At the r2SCAN meta-GGA level, a (10-10)-oriented surface of ordered LaPd2In0.5Al0.5 (space group No. 164) (slab thickness = 3.9 Å) shows an average nearest-neighbor distance ⟨dNN⟩ of 2.660 Å, a slab thickness between the outermost nuclei of 2.607 Å and a minimum interatomic distance of 2.650 Å.
According to MACE-MPA-0 (machine-learned potential), Mo6CuPt (space group No. 200) has a B0 of 296 GPa.
At the HSE06 hybrid DFT level, Si substituting for Ni in ilmenite NiTiO3 (space group R-3) (1 in 8) (remark: not the ground state; doubtful: it includes the strain energy of another functional's geometry) shows a substitution energy of 0.5 eV.
According to r2SCAN meta-GGA, a neutral As interstitial in Pb4AsI5 (space group P-1) (30-atom cell, from the pure elements) (remark: doubtful) has a defect formation enthalpy ΔHf of 1.1 eV.
At the r²SCAN+SOC level, a (11-20)-oriented surface of Y2AuCuSi2 (space group No. 187) (slab thickness = 4.2 Å) shows a CBM depth below vacuum of 3.7 eV.
According to r2SCAN meta-GGA, the (110) surface of SrLaAuGe (space group F-43m) (5.3 Å film) has a surface energy σ of 0.6 J/m2.
According to evGW0@PBEsol, ordered Sn0.5Ge0.5SeTe (space group No. 1) has a median energy of optical transitions of 4.035 eV.
At the DFT (PBEsol) level, an O substitutional on P in BaCu2P4 (space group No. 70) (1/24 substitution) shows a substitution energy of -1.2 eV.
At the r2SCAN meta-GGA level, NbTi2SiC4 (space group Pm) (remark: doubtful: the cells may differ in a second way, such as a distortion that only some of them made, so their differences needn't come from the stated change) shows a near-Fermi-level density of states (DOS, window half-width ≈ 0.4 eV) of 0.361 states/eV per atom.
According to HSE06 hybrid DFT, a (10-11)-oriented surface of Pd2AgSn4 (space group No. 166) (slab thickness = 11.2 Å) (remark: doubtful: it includes the strain energy of another functional's geometry) has a surface energy σ of 0.7 J/m2.
At the rVV10 level, neutral antisite Te on the Se sublattice in ordered W0.75Mo0.25Se0.5Te1.5 (space group No. 187) (36-atom simulation cell) shows a computed largest eigenvalue gap in the neighborhood of the Fermi level of 0.480 eV and a computed energy separation between the highest filled and lowest empty states of 0.480 eV.
According to vdW-DF-C09, a (110)-oriented surface of Ba4P2O (space group No. 64) (slab thickness = 6.5 Å) (remark: doubtful: it includes the strain energy of another functional's geometry) has a surface energy σ of 0.8 J/m2.